With SevenNet-0 (machine-learned potential), we obtain for ordered Ga0.5Al0.5N [P3m1, #156] a second-order elastic constant C44 of 90.75 GPa, a νH of 0.276, a Vickers hardness HV from an empirical formula of 14.89 GPa, a polycrystalline P-wave velocity of 8.287 km s⁻¹, a shear sound speed (polycrystalline) of 4.610 km s⁻¹ and an elastic Debye temperature θD of 684.0 K.